Calculated properties

With r²SCAN, we obtain for a C dangling bond (backed by three Si, a C adatom over a second-layer C) with added F near the interface of nitrided SiO2 on the polar faces of 4H-SiC (0.4 Å from interface 1 on the nitrided amorphous SiO2 side, Si face (0001) of 4H-SiC) (remark: one site in one model; shallow levels aren't counted; a lower structure may be missing) a stable charge state across the 4H-SiC band gap of 0.00 e.